Calculated properties

- amorphous silicon-carbon-nitrogen (31 at.% Si, 39 at.% C and 30 at.% N, density 3.157 g/cm³): r²SCAN+rVV10 (remark: a learned potential made the glass; this method failed its lab check; its conductivities tend to be low) Allen-Feldman thermal conductivity (100 K) 0.506 W/(m K), Allen-Feldman thermal conductivity (150 K) 0.854 W/(m K), Allen-Feldman thermal conductivity (200 K) 1.13 W/(m K), Allen-Feldman thermal conductivity (250 K) 1.34 W/(m K), Allen-Feldman thermal conductivity (400 K) 1.70 W/(m K), Allen-Feldman thermal conductivity (500 K) 1.82 W/(m K)
- amorphous Ta₀.₅₈Ge₀.₃Zr₀.₁₂Ox: r²SCAN+rVV10 (remark: a learned potential made the glass; this method failed its lab check; its conductivities tend to be low) Allen-Feldman thermal conductivity (100 K) 0.333 W/(m K), Allen-Feldman thermal conductivity (150 K) 0.437 W/(m K), Allen-Feldman thermal conductivity (200 K) 0.510 W/(m K), Allen-Feldman thermal conductivity (250 K) 0.564 W/(m K), Allen-Feldman thermal conductivity (400 K) 0.659 W/(m K), Allen-Feldman thermal conductivity (500 K) 0.691 W/(m K)